## C2 Ge2 Pb5 Sn1 in #160
PET-MAD-S 1.6 (machine-learned potential) results
ΔEf: 0.87 eV atom⁻¹

## Al5 As4 Sb1 in #44
PET-OMAD-S (machine-learned potential) results
remark: without LO-TO splitting
top zone-centre optical mode: 356 1/cm

## Co1 Mn1 Ni2 Te8 in #12
BEEF-vdW results
remark: not the ground state
ΔEf: -0.18 eV atom⁻¹

## Ag1 Li1 Na1 Sb1 in #186, +1% biaxial strain in the (0001) plane
WC results
ΔE vs. the undeformed cell: 1.254 meV per atom
half-trace of the in-plane stress tensor (compression negative): 0.899 GPa

## Br1 Cd1 H1 O1 in #186, +4.5% biaxial strain in the (0001) plane, other dimensions held
HISS results
calculated energy band gap: 3.47 eV

## C3 Si2 Ti1 in #156
WC results
remark: doubtful
hole effective mass mh* harmonically averaged over directions: 0.746 m_0

## Ag2 In1 Mg1 in #225
DFT (r2SCAN) results
calculated density: 7.869 g/cm³
nearest-neighbor distance averaged over all atoms: 2.897 angstrom
a: 6.691 angstrom
avg. NN distance at the Mg site (8 neighbors): 2.897 angstrom

## Al2 As2 Ga1 P1 in #156, at 4 GPa
WC results
calculated energy band gap: 1.07 eV

## Ag2 S3 Si1 in #9
DFT-PBEsol results
minimum first-shell distance around S: 2.085 angstrom
longest S bond length in the first coordination shell: 2.537 angstrom

## Ba3HfZrTiO9 in P3m1, -1% biaxial strain in the (0001) plane
DFT (r2SCAN) results
ΔE vs. the undeformed cell: 3.073 meV per atom
half-trace of the in-plane stress tensor (compression negative): -3.560 GPa

## Ag1 Pt2 in #139
PET-MAD-S 1.6 (machine-learned potential) results
atomic volume: 15.9 A^3/atom

## WMoPd4 in P4/mmm
EAM (force field) results
atomic volume: 15.9 A^3/atom

## D019 WCo3 in P63/mmc, -3% biaxial strain in the (0001) plane
EAM (force field) results
ΔE vs. the undeformed cell: 31.24 meV per atom
half-trace of the in-plane stress tensor (compression negative): -14.89 GPa

## cinnabar (HgS) in P3221
GW (G0W0 from r2SCAN) results
calculated energy band gap: 2.13 eV
measured: band gap 2.0 eV (α (cinnabar, hexagonal))

## Al2 In4 P3 Sb3 in #156, -0.8% uniaxial strain along [11-20]
r2SCAN+D3(BJ) results
ΔE vs. the undeformed cell: 0.311 meV per atom
uniaxial normal stress (compression negative): -0.562 GPa

## SrCu3O4 in Cmmm, -1.5% uniaxial strain along [010], other dimensions held
DFT (r2SCAN) results
remark: without LO-TO splitting
top zone-centre optical mode: 626 1/cm